DFT results

Calculations on Rb2ZrCl4Br2(101) surface (#87) (17.9 Å thick) with DFT-r2SCAN yield an ionization potential (IP) of 6.98 eV. Calculations on ZrNbNO3(100) surface (#4) (14.9 Å thick) with DFT-PBEsol (remark: doubtful: the cell isn't fully relaxed) yield an ionization potential (IP) of 6.98 eV. Calculations on a sheet of RhPoBr (C2/m) (1 layer) with BEEF-vdW yield an ionization potential (IP) of 5.38 eV. With vdW-DF3-opt2, we obtain for CdO(110) surface (#87) (12.8 Å thick) an ionization potential (IP) of 5.65 eV. With r2SCAN+D3(BJ), we obtain for a 2D form of VSCl (#12) (2 layers thick) an ionization potential (IP) of 5.81 eV. With SCAN+rVV10, we obtain for Ba2In2O5(001) surface (#12) (11.9 Å thick) an ionization potential (IP) of 4.97 eV. With DFT-PBEsol, we obtain for CrSbSe(001) surface (#198) (9.4 Å thick) an ionization potential (IP) of 4.78 eV. With r2SCAN+D4, we obtain for a sheet of AsO2 (Pnma) (1 layer) an ionization potential (IP) of 9.02 eV. Calculations on TlInF3(110) surface (#12) (8.4 Å thick) with DFT (LDA) yield an ionization potential (IP) of 6.25 eV. Calculations on a 2D form of HfZr2TiS8 (#3) (1-layer) with rev-vdW-DF2 yield an ionization potential (IP) of 6.40 eV. With DFT-PBEsol, we obtain for a (100) film of Li5CuO4 (about 10 Å thick (on the ordered crystal's own axes)) an ionization potential (IP) of 4.26 eV. With DFT (LDA), we obtain for SnSi2Ge3(110) surface (#12) (hydrogen-terminated film, 7.9 Å thick) an ionization potential (IP) of 4.38 eV. Calculations on RbY2TlS4(11-20) surface (#187) (4.0 Å thick) with DFT-r2SCAN yield an ionization potential (IP) of 5.53 eV. With HSEsol, we obtain for BaZnOS(100) surface (#29) (6.2 Å thick) an ionization potential (IP) of 4.86 eV. With BEEF-vdW, we obtain for CoPSe(100) surface (#14) (16.6 Å thick) an ionization potential (IP) of 5.18 eV. With rVV10, we obtain for a 2D form of C3NH5Br (#2) (2 layers thick) an ionization potential (IP) of 6.78 eV. Calculations on the (010) surface of RbSnCl3 (Amm2) (19.0 Å film) with MS0 (remark: doubtful: the cells may differ in a second way, such as a distortion that only some of them made, so their differences needn't come from the stated change) yield an ionization potential (IP) of 5.08 eV. With DFT-PBEsol, we obtain for SrMoO4(100) surface (#63) (3.8 Å thick) an ionization potential (IP) of 7.23 eV. With DFT-PBEsol, we obtain for Ge5S2Se2Te(11-20) surface (#160) (5.9 Å thick) an ionization potential (IP) of 4.80 eV. With DFT-PBEsol, we obtain for a neutral S-on-Br antisite defect in a sheet of ZrS2Br2 (30-atom supercell) (remark: doubtful) an ionization potential (IP) of 6.03 eV. With DFT-PBEsol, we obtain for Pb2SnSSe2(100) surface (#44) (8.5 Å thick) an ionization potential (IP) of 4.45 eV. Measurements on PbS (Fm-3m) find an ionisation energy of 5 eV (photoemission threshold). With DFT-PBEsol, we obtain for the (11-20) surface of PbS (P63/mmc) (8.1 Å film) an ionization potential (IP) of 4.46 eV. With TPSS, we obtain for CsInBr3(010) surface (#2) (7.5 Å thick) an ionization potential (IP) of 5.73 eV. With r2SCAN+D3(BJ), we obtain for a sheet of Hf2Sn2PtSe10 an ionization potential (IP) of 6.03 eV. With HISS, we obtain for a neutral Mg vacancy in a sheet of Mg2MnI6 (36-atom cell) an ionization potential (IP) of 6.72 eV. With DFT-PBEsol, we obtain for AgInTe2(11-20) surface (#156) (4.6 Å thick) an ionization potential (IP) of 5.38 eV. Calculations on Ga4AlAs4Sb(11-20) surface (#160) (4.1 Å thick) with DFT (LDA) yield an ionization potential (IP) of 5.36 eV. Calculations on the (010) surface of Mg3SeTe2 (Cc) (20.0 Å film) with mTASK yield an ionization potential (IP) of 6.14 eV. Calculations on substitutional S on the O site in a sheet of NiO2 (1-in-24 replacement) with r2SCAN+rVV10 (remark: doubtful) yield an ionization potential (IP) of 8.23 eV. With optPBE-vdW, we obtain for CsCaSbCl6(11-20) surface (#149) (3.5 Å thick) an ionization potential (IP) of 6.79 eV. Calculations on the (11-20) surface of CsAcS2 (R3m) (6.6 Å film) with DFT-r2SCAN yield an ionization potential (IP) of 3.95 eV. With DFT-HSE06, we obtain for Ge5Si(010) surface (#11) (hydrogen-terminated film, 8.0 Å thick) an ionization potential (IP) of 4.78 eV.